Crystal	System	Functional	Remark	Result
cyclo[CCH(O)CH2CH2CCHCHCH]* + * → cyclo[C(O)CCHCHCHCCH2CH2]* + H* over Rh(211)	-	harmonic transition-state theory on rev-vdW-DF2	this method missed its lab check on barriers	log10 kf(200 °C) in s⁻¹ 9.2; log10 kf(300 °C) in s⁻¹ 10.0; log10 kf(400 °C) in s⁻¹ 10.6; log10 of the site-normalized backward rate constant in s⁻¹ at unit coverages, 300 °C 6.1
the reaction SiCl2* → SiCl* + Cl* on Ni/Si-terminated NiSi(111)	-	harmonic transition-state theory on r²SCAN+rVV10//rev-vdW-DF2	the same calculation in rev-vdW-DF2 missed its lab check on barriers	log10 kf(200 °C) in s⁻¹ 8.7; log10 kf(300 °C) in s⁻¹ 9.3; log10 kf(400 °C) in s⁻¹ 9.8; log10 of the site-normalized backward rate constant in s⁻¹ at unit coverages, 300 °C 0.1; log10 of the reaction probability per gas-surface collision at 300 °C 0.0
the reaction COOH* → CO* + OH* on Al/Ir-terminated IrAl(110)	-	harmonic transition-state theory on RPBE//rev-vdW-DF2	-	log10 kf(200 °C) in s⁻¹ 4.6; log10 kf(300 °C) in s⁻¹ 6.1; log10 kf(400 °C) in s⁻¹ 7.1; log10 of the site-normalized backward rate constant in s⁻¹ at unit coverages, 300 °C -2.5
HCN(a) → CH(a) + N(a) on the Co(0001) facet	-	harmonic transition-state theory on r²SCAN+rVV10//rev-vdW-DF2	the same calculation in rev-vdW-DF2 missed its lab check on barriers	log10 kf(200 °C) in s⁻¹ -4.9; log10 kf(300 °C) in s⁻¹ -1.8; log10 kf(400 °C) in s⁻¹ 0.4; log10 of the site-normalized backward rate constant in s⁻¹ at unit coverages, 300 °C 5.1; log10 of the reaction probability per gas-surface collision at 300 °C -0.8
the reaction Zn(C2H5)2* + MoOF4* → Zn(C2H5)2F* + MoOF3* on Mo(110)	-	harmonic transition-state theory on RPBE//rev-vdW-DF2	the barrier may be too low, as DFT didn't follow the whole path	log10 k_fwd (s⁻¹ per site, unit coverages) at 200 °C 6.8; log10 k_fwd (s⁻¹ per site, unit coverages) at 300 °C 7.9; log10 k_fwd (s⁻¹ per site, unit coverages) at 400 °C 8.6
the reaction Ru(CH2CHCHCH2)(PhEt)* + O* → Ru(cyclo[C(CHCH3)CHCHCHCHCH])(CH2CHCHCH2)* + OH* on Ru(0001)	PhEt: ethylbenzene	harmonic transition-state theory on rev-vdW-DF2	this method missed its lab check on barriers; the barrier may be too low, as DFT didn't follow the whole path	log10 k_fwd (s⁻¹ per site, unit coverages) at 200 °C -3.2; log10 k_fwd (s⁻¹ per site, unit coverages) at 300 °C -0.4; log10 k_fwd (s⁻¹ per site, unit coverages) at 400 °C 1.7; log10 of the site-normalized backward rate constant in s⁻¹ at unit coverages, 300 °C -5.4
decomposition of chemisorbed or physisorbed Ti(NH2)I3 to surface-bound Ti(NH2)I2 and I on N/Ti-terminated TiN(100)	-	harmonic transition-state theory on optB88-vdW//rev-vdW-DF2	the same calculation in rev-vdW-DF2 missed its lab check on barriers; no saddle was found on the path	log10 kf(200 °C) in s⁻¹ 6.9; log10 kf(300 °C) in s⁻¹ 8.2; log10 kf(400 °C) in s⁻¹ 9.1; log10 of the site-normalized backward rate constant in s⁻¹ at unit coverages, 300 °C 12.9
N(CH3)2* dissociation to CH3NCH2* + H* over the Ru/Si-terminated CsCl-type RuSi(110) slab	-	harmonic transition-state theory on optB88-vdW//rev-vdW-DF2	the same calculation in rev-vdW-DF2 missed its lab check on barriers	log10 kf(200 °C) in s⁻¹ 4.6; log10 kf(300 °C) in s⁻¹ 6.0; log10 kf(400 °C) in s⁻¹ 7.0; log10 of the site-normalized backward rate constant in s⁻¹ at unit coverages, 300 °C 7.1
cyclo[CCH(O)CHCH2CHCH]* + * → cyclo[CCH(O)CHCHCHCH]* + H* over Ir(211)	-	harmonic transition-state theory on r²SCAN+rVV10//rev-vdW-DF2	the same calculation in rev-vdW-DF2 missed its lab check on barriers	log10 kf(200 °C) in s⁻¹ 8.4; log10 kf(300 °C) in s⁻¹ 9.3; log10 kf(400 °C) in s⁻¹ 9.9; log10 of the site-normalized backward rate constant in s⁻¹ at unit coverages, 300 °C 4.2
decomposition of SiF2CH3* into CH3* + SiF2* on the Si-terminated (021) facet of TiSi2 in the C49 structure (cell axes a < c < b)	-	harmonic transition-state theory on RPBE//rev-vdW-DF2	-	log10 kf(200 °C) in s⁻¹ -0.9; log10 kf(300 °C) in s⁻¹ 1.4; log10 kf(400 °C) in s⁻¹ 3.1; log10 of the site-normalized backward rate constant in s⁻¹ at unit coverages, 300 °C 1.5
elementary step W(CH3)3(CH)* + * → W(CH3)2(CH)* + CH3* on W(110)	-	harmonic transition-state theory on RPBE//rev-vdW-DF2	-	log10 kf(200 °C) in s⁻¹ 10.7; log10 kf(300 °C) in s⁻¹ 11.1; log10 kf(400 °C) in s⁻¹ 11.4; log10 of the site-normalized backward rate constant in s⁻¹ at unit coverages, 300 °C 4.0
reaction Al(N(CH3)2)2(Me-amd)* → Al(N(CH3)2)2* + Me-amd* on Al-terminated RuAl(100)	Me-amd: N,N'-dimethylacetamidinate	harmonic transition-state theory on rev-vdW-DF2	this method missed its lab check on barriers; the saddle is mainly another motion than the bond's breaking	log10 kf(200 °C) in s⁻¹ 6.0; log10 kf(300 °C) in s⁻¹ 7.4; log10 kf(400 °C) in s⁻¹ 8.4; log10 of the site-normalized backward rate constant in s⁻¹ at unit coverages, 300 °C 3.3; log10 of the reaction probability per gas-surface collision at 300 °C 0.0